* PtSe2, neutral Se vacancy in a sheet, 36-atom cell, Se-rich: LDA (remark: doubtful: it includes the strain energy of another functional's geometry) E$_{form}$ 2.5 eV
* rock-salt TiN (Fm-3m), neutral Ti vacancy, 32-atom cell, N-rich: PET-MAD-S 1.6 (machine-learned potential) E$_{form}$ -0.7 eV